First-principles data

Formula, Space group, Method, Remark, Formation energy referenced to the R-3c phases of LaAlO3 and LaScO3 [meV/atom]
La2ScAlO6, "R-3, no. 148", r2SCAN, doubtful: the cell and its end members may not have kept one structure, 9.894